Calculated properties

Nb₆O (Pmma)
functional: r2SCAN meta-GGA
magnetization M: 0.00 μB per atom

NbBiO₄ (C2/c), (110) facet
functional: r2SCAN meta-GGA
surface formation energy: 0.46 J m⁻²

SrLaNiCu2 (Cmcm)
functional: r2SCAN meta-GGA
bulk modulus B: 56 GPa

ordered HgIn₁.₅Al₀.₅SnP₄ (P4̄)
functional: r2SCAN+rVV10
density: 5.31 g cm⁻³
ΔE vs. competing phases: 27 meV per atom
cohesive energy: 3.25 eV per atom

Sc₂Mg₂O₅ (Pbam)
functional: r2SCAN meta-GGA
hole self-trapping energy: 0.72 eV
ε_STH − ε_VBM: 1.82 eV

Re6C2N (Cmcm), (010) surface
functional: r2SCAN meta-GGA
E_vac − E_F: 5.18 eV

YMo4Ge2 (Pnnm), (110) surface
functional: PET-MAD
E_ads(N₂, molecular) (MLIP energies and geometries): -1.15 eV

Zr11Rh4B25 (P-3m1), (0001) surface
functional: r2SCAN meta-GGA
surface formation energy: 1.93 J m⁻²

K9HC13O(OH)8 (P-1)
functional: r2SCAN+rVV10
ΔH_f: -0.95 eV per atom

Mg₁₁GdSi₁₂O₃₅N (Pm)
functional: r2SCAN meta-GGA
bulk modulus B: 220 GPa

SnSrN₂ (P4/nmm)
functional: r2SCAN meta-GGA
ΔH_f: -0.40 eV per atom

Bi₂Co₄FeMn₃ (I4/mmm), (001) facet, slab: large
functional: r2SCAN meta-GGA
r²SCAN ΔE_ads(H): 0.36 eV
DFT-r2SCAN CO adsorption energy: -0.61 eV
ΔE(H*) − ΔE(CO*) computed with r2SCAN: 0.97 eV

ZrAlTe (P4/nmm)
functional: r2SCAN meta-GGA
shear modulus: 49 GPa
Young's modulus of elasticity: 123 GPa

Sn₁₁RhInMg₅O₃₀ (Cm)
functional: HSE06 hybrid DFT
volume per atom: 13.0 Å3/atom

AlGaO₃ (R3̄), ion: Cu, by: interstitial, directions: 1
functional: a search for hops corrected in HSE06 (with a learned potential, which alone relaxed some or all structures)
copper interstitial migration energy along the most favorable pathway (HSE06): 1.40 eV

CoMnB₂ (P1̄)
functional: r2SCAN meta-GGA
bulk modulus B: 268 GPa

purple plague (Al₂Au)
functional: r2SCAN meta-GGA
magnetization M: 0.00 μB per atom

HfRaN₂ (I4̄2d)
functional: DD-RSH-CAM with spin-orbit coupling
theoretical VBM–CBM gap: 2.56 eV

Ti2Al5Ge (Cmmm), (101) surface
functional: r2SCAN meta-GGA
E_vac − E_F: 4.23 eV

Os₄ScSi₂ (P4₂/mnm), He interstitial
functional: r2SCAN meta-GGA
change in total magnetization of the cell upon insertion of one He atom: 0.00 μ_B

ZnI₂ (Fdd2)
functional: r2SCAN+rVV10
ΔH_f: -0.65 eV per atom
lab value: ZnI2 (I41/acd): formation enthalpy = -50.5 kcal/mol (298 K)

Ti2Ni3Pd3 (P3m1)
functional: r2SCAN meta-GGA
magnetization M: 0.00 μB per atom

NbLi₃O₄ (Pnma)
functional: r2SCAN meta-GGA
ΔH_f: -2.60 eV per atom

nitratine (NaNO3) (R-3c), start: r²SCAN
functional: G₀W₀@r2SCAN
minimum direct G0W0 band gap (r2SCAN starting point): 8.01 eV
E_g,dir − E_g (G0W0 on r2SCAN): 0.31 eV